Relaxed structures from a DFT study of S on O's site near the interface of amorphous HfO2 on monolayer MoS2

They can include metastable forms and reference structures, such as a clean host or a free molecule. Learned potentials proposed many of the starting structures, and made any amorphous part.

A periodic cell (H8Hf46Mo16O95S33, charge +1, net moment 1 μB), relaxed in r2SCAN+rVV10:
198
Lattice="12.6898 0 0 0 10.9897 0 0 0 19.6023" pbc="T T T"
S 1.268 1.268 1.542
S 4.425 1.258 1.538
S 7.598 1.266 1.519
S 6.009 4.003 1.529
S 9.207 3.999 1.537
S 12.381 3.997 1.531
S 1.275 6.744 1.51
S 7.602 6.725 1.541
S 10.781 6.735 1.505
S 4.423 6.757 1.543
S 2.868 9.514 1.519
S 6.013 9.5 1.548
S 9.171 9.524 1.53
S 12.378 9.526 1.511
S 10.785 1.266 1.554
S 2.847 3.992 1.557
Mo 10.784 8.582 3.037
Mo 2.845 0.342 3.099
Mo 6.016 0.342 3.092
Mo 12.374 0.34 3.089
Mo 9.179 0.351 3.092
Mo 1.266 3.086 3.115
Mo 4.439 3.084 3.103
Mo 7.605 3.094 3.079
Mo 10.79 3.102 3.102
Mo 2.851 5.836 3.092
Mo 6.019 5.833 3.09
Mo 9.194 5.835 3.081
Mo 12.375 5.842 3.071
Mo 1.274 8.584 3.052
Mo 4.434 8.586 3.096
Mo 7.597 8.573 3.082
S 7.593 1.268 4.648
S 6.03 4.006 4.646
S 9.19 4.015 4.647
S 12.372 4.036 4.647
S 1.268 6.764 4.631
S 4.44 6.752 4.645
S 7.611 6.751 4.641
S 10.778 6.763 4.609
S 2.838 9.489 4.643
S 9.2 9.474 4.6
S 12.375 9.475 4.599
S 1.25 1.241 4.656
S 4.434 1.249 4.658
S 10.767 1.259 4.652
S 2.866 4.012 4.664
S 6.025 9.496 4.657
H 9.092 10.112 6.703
H 11.305 7.476 6.913
H 9.068 3.384 7.137
O 2.558 2.059 7.174
O 12.095 2.591 7.298
O 12.173 7.549 7.332
O 11.948 10.693 7.254
H 6.356 5.414 7.44
O 9.214 10.79 7.38
Hf 10.765 1.21 7.569
O 1.643 4.792 7.553
O 6.771 6.286 7.569
O 3.698 6.643 7.601
O 5.396 3.895 7.799
O 4.37 9.829 7.789
O 9.002 2.808 7.92
O 1.96 9.817 7.94
O 5.253 1.105 8.239
Hf 3.65 4.75 8.229
Hf 3.167 0.55 8.284
Hf 1.09 2.875 8.258
O 11.064 5.008 8.312
Hf 0.02 9.318 8.37
Hf 0.151 5.853 8.496
O 7.647 8.986 8.484
Hf 6.657 2.592 8.644
Hf 3.304 8.257 8.581
Hf 6.051 10.219 8.817
O 1.342 7.538 9.011
O 1.079 1.147 9.242
Hf 7.271 7.068 9.248
O 7.583 0.675 9.282
O 9.171 6.434 9.437
O 10.774 8.851 9.418
Hf 9.175 10.067 9.434
O 10.534 0.73 9.485
O 3.032 3.217 9.536
O 5.362 8.114 9.527
O 7.562 4.369 9.566
Hf 9.678 4.407 9.584
O 0.642 4.276 9.82
O 3.742 5.574 10.12
O 3.211 0.243 10.292
O 0.491 9.739 10.33
O 12.252 6.557 10.407
O 6.03 2.53 10.521
O 11.184 3.17 10.55
O 3.107 8.334 10.699
O 5.839 10.587 10.746
Hf 10.281 7.358 10.944
O 8.514 8.55 10.879
Hf 1.202 0.567 11.13
O 8.623 2.639 11.098
O 6.54 6.218 11.057
Hf 0.94 7.96 11.117
Hf 4.674 7.014 11.236
Hf 7.168 1.047 11.426
Hf 10.369 1.573 11.376
Hf 3.002 4.027 11.383
O 10.34 5.333 11.364
O 8.979 10.926 11.372
Hf 6.906 4.165 11.536
Hf 12.278 4.672 11.524
Hf 4.098 10.225 11.819
O 1.557 5.457 11.923
O 1.764 2.384 12.022
O 11.729 8.286 12.126
O 4.934 4.217 12.243
O 12.111 0.768 12.271
O 5.265 8.617 12.425
O 2.134 10.32 12.424
Hf 8.361 9.303 12.809
O 4.609 0.651 13.027
O 8.276 4.672 13.02
O 9.419 7.405 12.991
O 1.631 7.93 12.96
O 6.902 2.431 13.075
O 3.856 6.532 13.081
O 7.189 10.874 13.185
O 12.288 3.644 13.326
O 9.857 1.636 13.406
O 2.815 4.067 13.645
O 12.309 6.234 13.669
O 9.994 9.805 13.786
Hf 1.894 6.136 13.931
Hf 1.343 2.671 14.057
Hf 11.229 7.959 14.069
Hf 11.276 0.352 14.202
O 6.109 5.94 14.155
Hf 8.531 3.016 14.275
Hf 5.146 7.763 14.283
O 7.226 8.271 14.25
Hf 1.738 9.531 14.273
Hf 5.953 0.934 14.434
Hf 4.692 4.509 14.372
Hf 8.144 6.298 14.357
O 12.398 9.633 14.473
O 1.78 0.677 14.581
O 3.709 9.196 14.691
Hf 11.588 4.816 15.014
O 4.848 2.56 15.095
O 10.118 6.275 15.154
O 12.503 1.868 15.329
O 0.952 4.682 15.274
O 1.478 7.606 15.312
O 10.239 3.305 15.407
O 3.516 5.906 15.419
O 7.874 4.514 15.517
O 7.632 1.75 15.629
O 5.834 10.421 15.732
O 2.294 2.738 16.08
O 10.774 0.375 16.165
O 5.309 7.899 16.337
O 9.204 9.069 16.314
O 7.861 6.921 16.359
O 11.781 7.586 16.444
O 1.802 9.828 16.41
Hf 1.461 0.871 16.63
O 5.303 4.546 16.557
Hf 3.977 9.639 16.746
Hf 7.094 8.989 16.755
Hf 11.201 2.344 16.956
O 11.84 4.376 17.043
Hf 4.275 2.662 17.056
O 3.405 0.688 17.175
Hf 1.223 4.132 17.232
Hf 9.873 7.336 17.204
Hf 0.993 7.953 17.154
Hf 7.204 5.149 17.32
Hf 3.852 6.117 17.397
Hf 7.661 1.704 17.637
O 1.569 6.082 17.71
O 3.118 8.035 17.702
Hf 9.96 10.367 17.731
O 0.406 2.272 17.842
O 7.955 10.659 17.855
O 5.721 1.735 17.985
O 3.215 4.173 18.009
O 9.777 1.551 18.142
O 9.168 5.671 18.177
O 5.436 9.741 18.18
O 7.735 3.552 18.272
S 0.054 10.201 18.431
H 5.607 10.662 18.437
O 5.663 6.146 18.47
O 7.546 8.034 18.494
O 10.322 8.617 18.602
H 9.529 4.98 18.739
H 6.076 6.991 18.757
H 7.59 8.633 19.247

A periodic cell (H8Hf46Mo16O95S33, charge +1, net moment 1 μB), relaxed in r2SCAN+rVV10:
198
Lattice="12.6898 0 0 0 10.9897 0 0 0 19.6023" pbc="T T T"
S 7.715 1.284 1.53
S 6.122 4.028 1.545
S 9.337 4.017 1.533
S 7.72 6.776 1.524
S 10.926 6.767 1.52
S 9.344 9.553 1.542
S 1.394 1.278 1.58
S 4.538 1.283 1.577
S 10.921 1.29 1.574
S 2.969 4.019 1.599
S 12.518 4.019 1.559
S 1.409 6.772 1.565
S 4.532 6.79 1.587
S 2.984 9.532 1.574
S 6.133 9.534 1.576
S 12.528 9.502 1.568
Mo 12.495 0.347 3.122
Mo 2.969 0.363 3.147
Mo 6.141 0.373 3.119
Mo 9.309 0.38 3.099
Mo 4.564 3.111 3.137
Mo 7.731 3.121 3.08
Mo 10.915 3.126 3.118
Mo 2.978 5.856 3.144
Mo 6.146 5.864 3.098
Mo 9.318 5.862 3.069
Mo 12.503 5.858 3.105
Mo 1.406 8.595 3.129
Mo 4.564 8.613 3.139
Mo 7.735 8.608 3.085
Mo 10.927 8.596 3.084
Mo 1.389 3.104 3.152
S 9.31 4.047 4.646
S 7.745 6.781 4.636
S 10.887 6.765 4.627
S 9.328 9.504 4.612
S 1.361 1.257 4.689
S 4.565 1.28 4.697
S 7.726 1.304 4.657
S 10.88 1.284 4.666
S 2.991 4.027 4.71
S 6.17 4.039 4.658
S 12.488 4.049 4.679
S 1.389 6.767 4.692
S 4.585 6.772 4.683
S 2.978 9.514 4.7
S 6.171 9.525 4.681
S 12.5 9.493 4.658
H 9.032 10.114 6.686
H 11.231 7.441 6.965
H 9.01 3.387 7.141
O 2.485 2.047 7.207
O 12.042 2.584 7.332
O 11.88 10.676 7.271
H 6.281 5.411 7.412
O 12.107 7.518 7.363
O 9.138 10.796 7.362
O 6.687 6.287 7.544
Hf 10.706 1.205 7.559
O 1.571 4.767 7.582
O 3.624 6.627 7.589
O 5.321 3.877 7.775
O 4.293 9.807 7.8
O 8.937 2.801 7.916
O 1.888 9.788 7.949
O 5.164 1.091 8.247
Hf 3.58 4.734 8.22
Hf 3.087 0.525 8.299
Hf 1.027 2.858 8.313
O 11.002 4.979 8.333
Hf 12.64 9.295 8.384
Hf 0.084 5.823 8.533
O 7.557 8.981 8.458
Hf 6.578 2.583 8.637
Hf 3.236 8.228 8.594
Hf 5.969 10.213 8.822
O 1.283 7.508 9.029
Hf 7.189 7.059 9.229
O 7.497 0.673 9.26
O 1.018 1.116 9.273
O 9.09 6.419 9.405
O 10.688 8.846 9.4
Hf 9.089 10.068 9.404
O 10.456 0.725 9.468
O 2.97 3.199 9.544
O 5.281 8.092 9.539
O 7.475 4.364 9.553
Hf 9.6 4.386 9.592
O 0.587 4.262 9.886
O 3.67 5.566 10.11
O 3.147 0.207 10.308
O 0.426 9.707 10.344
O 12.169 6.547 10.416
O 5.943 2.526 10.514
O 11.113 3.174 10.586
O 3.037 8.308 10.727
O 8.419 8.542 10.834
O 5.776 10.571 10.759
Hf 10.188 7.348 10.903
O 8.549 2.635 11.066
O 6.478 6.214 11.055
Hf 0.874 7.927 11.131
Hf 1.142 0.529 11.162
Hf 4.602 6.981 11.247
O 8.878 10.92 11.338
Hf 7.09 1.053 11.422
Hf 10.297 1.561 11.355
Hf 2.898 4.016 11.379
O 10.242 5.333 11.356
Hf 6.822 4.158 11.525
Hf 12.184 4.683 11.602
Hf 4.029 10.202 11.831
O 1.491 5.472 11.925
O 1.721 2.34 12.056
O 11.631 8.28 12.1
O 12.039 0.739 12.248
O 4.845 4.244 12.237
O 5.215 8.603 12.442
O 2.07 10.28 12.466
Hf 8.261 9.297 12.755
O 4.543 0.627 13.043
O 8.183 4.675 13.006
O 9.283 7.395 12.951
O 1.489 7.922 13.001
O 6.833 2.434 13.061
O 3.74 6.56 13.089
O 7.13 10.88 13.188
O 9.797 1.651 13.371
O 12.253 3.595 13.373
O 12.169 6.152 13.541
O 2.741 4.048 13.645
O 9.943 9.806 13.607
Hf 1.809 6.113 13.938
Hf 11.106 7.922 13.993
Hf 1.278 2.64 14.091
O 5.998 5.945 14.139
Hf 11.185 0.321 14.163
Hf 8.497 3.023 14.267
Hf 8.017 6.287 14.332
Hf 5.024 7.755 14.29
O 7.156 8.302 14.326
Hf 1.634 9.499 14.338
Hf 5.895 0.916 14.442
Hf 4.614 4.475 14.373
O 1.713 0.619 14.612
O 12.266 9.558 14.576
O 3.605 9.181 14.781
O 4.786 2.544 15.109
Hf 11.536 4.871 15.096
O 9.936 6.217 15.093
O 0.9 4.658 15.289
O 1.448 7.578 15.335
O 12.437 1.741 15.393
O 10.19 3.31 15.436
O 3.444 5.863 15.423
O 7.786 4.525 15.495
O 7.547 1.786 15.582
O 5.788 10.353 15.706
O 10.396 0.433 15.989
O 2.251 2.702 16.089
O 11.888 6.867 16.142
O 9.425 8.885 16.051
O 5.26 7.839 16.308
O 7.797 6.916 16.42
O 1.66 9.765 16.529
O 5.256 4.536 16.587
Hf 7.149 8.928 16.574
Hf 1.413 0.822 16.66
Hf 3.961 9.57 16.802
Hf 11.16 2.265 16.977
Hf 10.022 7.208 17.033
Hf 4.23 2.631 17.076
O 11.782 4.281 17.103
Hf 0.772 7.867 17.131
O 3.39 0.612 17.204
Hf 1.182 4.119 17.248
Hf 7.157 5.122 17.31
Hf 3.782 6.105 17.392
O 7.956 10.627 17.471
Hf 7.649 1.675 17.578
Hf 9.986 10.267 17.552
O 1.501 6.071 17.748
O 3.049 8.006 17.732
O 11.444 8.592 17.832
O 0.428 2.311 17.899
O 5.713 1.744 17.975
O 3.171 4.159 18.019
O 9.698 1.462 18.14
O 5.657 9.352 18.14
O 7.778 3.538 18.214
O 9.161 5.712 18.167
O 8.752 8.437 18.332
S 12.368 10.962 18.437
O 5.636 6.186 18.465
H 9.549 4.96 18.628
H 5.908 10.113 18.679
H 5.796 7.034 18.901
H 8.548 8.142 19.227

A periodic cell (H8Hf46Mo16O95S33, charge +2), relaxed in r2SCAN+rVV10:
198
Lattice="12.6898 0 0 0 10.9897 0 0 0 19.6023" pbc="T T T"
S 7.571 1.331 1.541
S 5.979 4.073 1.534
S 7.577 6.839 1.527
S 10.77 6.815 1.543
S 1.228 1.328 1.578
S 4.387 1.329 1.561
S 10.76 1.336 1.591
S 2.804 4.064 1.579
S 9.185 4.066 1.556
S 12.353 4.068 1.565
S 1.238 6.822 1.55
S 4.38 6.838 1.559
S 2.819 9.583 1.555
S 5.979 9.586 1.571
S 9.157 9.613 1.59
S 12.345 9.559 1.568
Mo 2.812 0.414 3.131
Mo 5.983 0.423 3.116
Mo 9.148 0.434 3.129
Mo 12.34 0.397 3.131
Mo 1.232 3.154 3.148
Mo 4.406 3.161 3.115
Mo 7.573 3.168 3.09
Mo 10.762 3.175 3.134
Mo 2.821 5.906 3.117
Mo 5.992 5.914 3.083
Mo 9.161 5.914 3.087
Mo 12.348 5.907 3.111
Mo 1.243 8.646 3.113
Mo 10.76 8.645 3.102
Mo 4.401 8.663 3.118
Mo 7.562 8.657 3.104
S 6 4.093 4.646
S 7.574 6.825 4.642
S 10.735 6.814 4.646
S 9.157 9.549 4.632
S 1.218 1.309 4.688
S 4.404 1.334 4.681
S 10.735 1.333 4.684
S 7.556 1.355 4.674
S 2.842 4.082 4.689
S 9.15 4.096 4.66
S 12.342 4.101 4.686
S 1.247 6.819 4.677
S 4.422 6.822 4.657
S 12.348 9.539 4.656
S 2.819 9.563 4.681
S 5.99 9.576 4.68
H 9.004 10.132 6.68
H 11.275 7.473 6.923
H 9.008 3.405 7.124
O 2.508 2.079 7.192
O 12.049 2.599 7.312
O 11.9 10.702 7.267
H 6.296 5.421 7.396
O 12.138 7.55 7.351
O 9.155 10.797 7.365
Hf 10.712 1.22 7.532
O 6.713 6.291 7.533
O 1.584 4.789 7.57
O 3.635 6.638 7.601
O 5.338 3.895 7.772
O 4.313 9.827 7.788
O 8.945 2.831 7.91
O 1.907 9.815 7.947
O 5.192 1.108 8.23
Hf 3.592 4.741 8.216
Hf 3.114 0.554 8.282
Hf 1.035 2.876 8.281
O 11.035 5.005 8.326
Hf 12.661 9.324 8.382
Hf 0.111 5.859 8.516
O 7.587 8.98 8.462
Hf 6.601 2.604 8.616
Hf 3.249 8.254 8.58
Hf 5.998 10.221 8.796
O 1.296 7.541 9.042
Hf 7.221 7.05 9.218
O 7.516 0.683 9.251
O 1.043 1.137 9.25
O 10.468 0.732 9.446
O 9.129 6.436 9.411
O 10.722 8.851 9.414
Hf 9.12 10.066 9.394
O 2.992 3.213 9.547
O 7.494 4.402 9.542
O 5.31 8.097 9.516
Hf 9.62 4.411 9.569
O 0.618 4.278 9.862
O 3.683 5.575 10.116
O 3.172 0.231 10.296
O 0.438 9.735 10.348
O 12.203 6.556 10.427
O 5.974 2.545 10.499
O 11.141 3.187 10.542
O 3.067 8.34 10.712
O 5.793 10.57 10.736
O 8.459 8.541 10.846
Hf 10.23 7.358 10.922
O 8.57 2.662 11.038
Hf 1.175 0.556 11.134
O 6.502 6.222 11.056
Hf 0.891 7.962 11.142
Hf 4.633 7.005 11.206
Hf 10.308 1.582 11.311
O 8.897 10.932 11.323
Hf 7.108 1.058 11.384
Hf 2.932 4.036 11.377
O 10.276 5.34 11.366
Hf 6.86 4.168 11.516
Hf 12.215 4.672 11.545
Hf 4.046 10.206 11.807
O 1.738 2.369 12.047
O 1.482 5.465 11.952
O 11.652 8.276 12.138
O 12.063 0.791 12.204
O 4.886 4.215 12.242
O 5.238 8.597 12.444
O 2.086 10.289 12.443
Hf 8.279 9.315 12.737
O 4.549 0.65 13.01
O 8.223 4.689 13.026
O 3.779 6.511 13.044
O 9.306 7.413 13.001
O 1.576 7.925 12.995
O 6.88 2.438 13.052
O 7.128 10.877 13.151
O 9.825 1.692 13.334
O 12.289 3.663 13.379
O 9.949 9.86 13.592
O 2.77 4.066 13.652
O 12.253 6.278 13.768
Hf 1.814 6.118 13.949
Hf 11.235 0.367 14.102
Hf 1.327 2.654 14.076
O 6.067 5.94 14.149
Hf 11.078 8.011 14.066
Hf 8.54 3.021 14.27
Hf 4.998 7.703 14.251
Hf 1.665 9.509 14.315
Hf 5.91 0.952 14.383
Hf 4.647 4.484 14.352
Hf 8.079 6.283 14.35
O 7.196 8.318 14.355
O 12.315 9.625 14.525
O 1.773 0.638 14.577
O 3.634 9.157 14.747
O 4.829 2.56 15.091
Hf 11.609 4.817 15.106
O 10.044 6.197 15.144
O 0.961 4.654 15.335
O 12.489 1.767 15.359
O 10.231 3.292 15.43
O 3.517 5.928 15.4
O 1.406 7.588 15.351
O 7.877 4.561 15.525
O 7.594 1.755 15.572
O 5.773 10.392 15.666
O 10.433 0.47 15.916
O 9.93 8.752 16.017
O 2.311 2.706 16.083
O 5.278 7.841 16.277
O 7.876 6.991 16.523
Hf 7.035 8.934 16.453
O 1.792 9.781 16.502
Hf 1.485 0.834 16.616
O 5.297 4.534 16.575
O 11.957 6.843 16.751
Hf 3.972 9.586 16.765
Hf 11.21 2.232 16.962
Hf 4.303 2.581 17.073
O 11.835 4.211 17.105
Hf 10.035 7.023 17.1
O 3.448 0.62 17.192
Hf 1.017 7.852 17.211
Hf 1.243 4.063 17.284
Hf 7.184 5.079 17.331
Hf 3.843 6.036 17.405
O 8.075 10.415 17.428
Hf 10.118 10.255 17.462
Hf 7.701 1.564 17.555
O 3.129 7.99 17.734
O 1.709 5.986 17.781
O 12.149 9.242 17.844
O 0.467 2.235 17.903
O 5.776 1.629 17.951
O 3.263 4.063 18.036
O 9.742 1.369 18.11
O 7.779 3.434 18.138
O 5.673 9.371 18.094
O 9.077 5.643 18.297
S 12.515 10.825 18.319
O 5.683 6.151 18.474
O 9.672 8.435 18.561
H 5.91 10.135 18.635
H 9.405 4.912 18.837
H 5.846 6.934 19.016
H 9.118 8.299 19.337

A periodic cell (H8Hf46Mo16O95S33, charge +2), relaxed in r2SCAN+rVV10:
198
Lattice="12.6898 0 0 0 10.9897 0 0 0 19.6023" pbc="T T T"
S 7.694 1.407 1.525
S 6.105 4.146 1.542
S 9.317 4.135 1.533
S 1.389 6.892 1.549
S 7.699 6.892 1.517
S 10.904 6.886 1.507
S 12.504 9.631 1.546
S 9.324 9.685 1.53
S 1.378 1.405 1.577
S 4.52 1.407 1.571
S 10.9 1.416 1.57
S 2.95 4.141 1.596
S 12.5 4.137 1.554
S 4.515 6.911 1.574
S 2.967 9.658 1.558
S 6.113 9.663 1.565
Mo 2.952 0.485 3.137
Mo 6.122 0.496 3.113
Mo 9.289 0.503 3.093
Mo 12.476 0.469 3.112
Mo 4.545 3.233 3.132
Mo 7.711 3.242 3.079
Mo 10.896 3.247 3.117
Mo 2.959 5.98 3.133
Mo 6.126 5.986 3.092
Mo 9.297 5.982 3.062
Mo 12.484 5.98 3.093
Mo 1.386 8.718 3.107
Mo 4.545 8.736 3.124
Mo 7.715 8.73 3.07
Mo 10.906 8.719 3.065
Mo 1.37 3.228 3.15
S 9.29 4.17 4.645
S 7.724 6.907 4.627
S 10.869 6.891 4.612
S 9.309 9.622 4.595
S 12.481 9.61 4.638
S 1.342 1.377 4.681
S 4.545 1.4 4.691
S 7.706 1.423 4.655
S 10.861 1.399 4.663
S 2.973 4.152 4.706
S 6.148 4.164 4.655
S 12.468 4.174 4.676
S 1.369 6.893 4.675
S 4.563 6.899 4.673
S 2.957 9.634 4.684
S 6.151 9.644 4.668
H 8.998 10.147 6.679
H 11.252 7.447 6.93
H 8.996 3.403 7.143
O 2.477 2.059 7.218
O 12.03 2.6 7.335
O 11.859 10.69 7.271
H 6.261 5.415 7.394
O 12.113 7.523 7.363
O 9.115 10.82 7.362
O 6.673 6.286 7.534
Hf 10.689 1.224 7.552
O 1.558 4.77 7.594
O 3.618 6.623 7.595
O 5.305 3.88 7.777
O 4.279 9.814 7.8
O 8.931 2.817 7.919
O 1.874 9.793 7.95
Hf 3.564 4.732 8.225
Hf 3.072 0.532 8.305
O 5.145 1.097 8.258
Hf 1.012 2.861 8.316
O 10.996 4.986 8.347
O 7.538 8.993 8.444
Hf 12.626 9.307 8.373
Hf 0.077 5.83 8.537
Hf 6.56 2.592 8.638
Hf 3.227 8.23 8.586
Hf 5.952 10.222 8.821
O 1.278 7.512 9.037
Hf 7.166 7.072 9.21
O 7.478 0.683 9.268
O 1.002 1.118 9.278
O 9.066 6.412 9.391
O 10.668 8.849 9.386
Hf 9.071 10.081 9.392
O 10.433 0.738 9.466
O 5.266 8.093 9.535
O 2.959 3.195 9.56
O 7.465 4.356 9.56
Hf 9.586 4.384 9.589
O 0.579 4.258 9.899
O 3.641 5.565 10.122
O 3.129 0.212 10.32
O 0.406 9.711 10.34
O 12.172 6.545 10.428
O 5.928 2.534 10.522
O 11.102 3.172 10.599
O 3.03 8.313 10.727
O 8.397 8.545 10.814
O 5.76 10.569 10.765
Hf 10.163 7.346 10.86
O 6.461 6.211 11.042
O 8.531 2.639 11.089
Hf 0.882 7.938 11.117
Hf 1.13 0.528 11.162
Hf 4.591 6.978 11.242
O 8.855 10.922 11.337
Hf 7.067 1.06 11.421
Hf 10.273 1.56 11.353
Hf 2.881 4.011 11.385
O 10.237 5.341 11.352
Hf 6.809 4.167 11.528
Hf 12.171 4.674 11.599
Hf 4.013 10.192 11.832
O 1.464 5.453 11.958
O 1.69 2.341 12.077
O 11.613 8.28 12.066
O 12.016 0.74 12.25
O 4.825 4.231 12.247
O 5.21 8.593 12.449
O 2.044 10.252 12.459
Hf 8.214 9.294 12.733
O 9.256 7.397 12.925
O 8.182 4.685 13.016
O 1.489 7.898 13.003
O 4.515 0.608 13.062
O 6.81 2.445 13.08
O 3.736 6.535 13.086
O 7.11 10.888 13.191
O 9.793 1.678 13.389
O 12.265 3.643 13.419
O 9.9 9.815 13.59
O 2.715 4.042 13.689
O 12.184 6.202 13.674
Hf 11.061 7.97 13.915
Hf 1.792 6.102 13.954
Hf 11.165 0.317 14.146
Hf 1.244 2.651 14.097
O 6.015 5.932 14.141
Hf 8.472 3.032 14.259
Hf 5.016 7.726 14.29
O 7.154 8.295 14.336
Hf 1.613 9.462 14.327
Hf 5.872 0.916 14.445
Hf 4.608 4.477 14.372
Hf 8.036 6.297 14.357
O 1.704 0.604 14.583
O 12.239 9.558 14.553
O 3.572 9.123 14.785
O 4.734 2.536 15.112
O 9.997 6.347 15.128
Hf 11.553 4.933 15.213
O 12.415 1.711 15.399
O 0.918 4.679 15.376
O 3.455 5.891 15.424
O 1.315 7.55 15.359
O 10.183 3.379 15.451
O 7.83 4.549 15.506
O 7.521 1.806 15.603
O 5.77 10.336 15.697
O 10.35 0.421 15.969
O 9.394 8.916 16.092
O 2.167 2.675 16.201
O 5.253 7.812 16.311
O 7.809 6.925 16.455
O 1.658 9.724 16.511
Hf 1.431 0.749 16.588
O 5.271 4.526 16.58
O 11.913 6.611 16.566
Hf 7.148 8.927 16.563
Hf 3.968 9.541 16.797
Hf 11.039 2.222 16.909
Hf 4.22 2.612 17.085
Hf 10.038 7.257 17.102
O 3.396 0.579 17.161
O 11.874 4.079 17.208
Hf 0.799 7.845 17.192
Hf 1.199 4.15 17.312
Hf 7.177 5.115 17.324
Hf 3.823 6.096 17.398
O 7.926 10.611 17.486
Hf 7.599 1.654 17.602
Hf 9.966 10.287 17.577
O 3.035 7.994 17.737
O 1.612 6.028 17.765
O 11.503 8.774 17.784
O 5.678 1.73 18.014
O 3.207 4.125 18.045
O 0.202 1.928 18.067
O 5.656 9.314 18.136
O 9.661 1.417 18.152
O 7.792 3.518 18.207
O 9.191 5.695 18.15
S 12.493 0.253 18.443
O 8.823 8.458 18.407
O 5.662 6.171 18.479
H 9.58 4.983 18.671
H 5.901 10.05 18.711
H 5.827 7.017 18.921
H 8.608 8.184 19.306
